Computed values

amorphous-phase InGaZnO$_{4}$, O atom (bonded to 2 In and 1 Zn; 3.71 Å from the defect) at an O vacancy (charge 0; the missing O was bonded to 2 In and 1 Zn; nearest metals In at 1.7 Å, In at 2.0 Å, Zn at 2.6 Å, Ga at 3.4 Å and Ga at 3.7 Å) by LAK on r2SCAN geometries (remark: such values missed their lab check; a learned potential made the glass) → quadrupole coupling C_Q of ¹⁷O 4.62 MHz